Calculated properties

a free-standing (001) film of 6 cation layers cut from polar orthorhombic (Pca21) Hf0.5Zr0.5O2 (polar axis c, Hf and Zr in alternate planes, with 1 × (F⁻ added on the positive face and H⁺ added on the negative face) per 26 Å² cell) was studied in r²SCAN+rVV10 (remark: not checked against measurements; rough, as the bare film leaves this phase), where its energy change from the bare film (per pair of charges put on the faces, taking up HF, negative if favorable) equals -1.298 eV.
a free-standing (011) film of 8 cation layers cut from polar orthorhombic (Pca21) HfO2 (polar axis c, with 1 × (O replaced by 2 F) on each face per 37 Å² cell) was studied in r²SCAN on r²SCAN+rVV10 geometries (remark: not checked against measurements; includes the effect of the field from its faces' net charge; the bare film is only metastable; it may have no barrier to the lower form; only metastable), where its energy change from the bare film (per O replaced by 2 F, taking up HF and giving off H2O, negative if favorable) equals -3.064 eV.
Within r²SCAN on r²SCAN+rVV10 geometries, a freestanding (010)-oriented ZrO$_2$ thin film 6 cation layers thick, cut from the ferroelectric orthorhombic Pca2_1 phase (P ∥ c, 2 H$_2$O(ads) per face, 27 Å² cell) (remark: the same calculation in r2SCAN+rVV10 missed its lab check; the bare film is only metastable) is found to have an energy change from the bare film (per H2O taken up, negative if favorable) of -1.694 eV.